DFT results

With r2SCAN+rVV10, we obtain for a free-standing (001) film of 6 cation layers cut from polar orthorhombic (Pca21) HfO2 (polar axis c, 1×2 cell, with 2 × (OH⁻ added on the positive face and H⁺ added on the negative face), doped with 1 Be for Hf and 1 O vacancy per 52 Å² cell, dopants in the outermost cation layer at the polarization's negative face) (remark: not checked against measurements; includes a lasting rearrangement of the host) a mean effective coordination number of Be of 2.9, a mean bond length of Be of 1.538 Å, a mean Bader charge of Be of 1.72 e, a shortest distance from Be to O vacancy of 2.23 Å and a mean change in the bond vectors far from the dopants of 0.01 Å.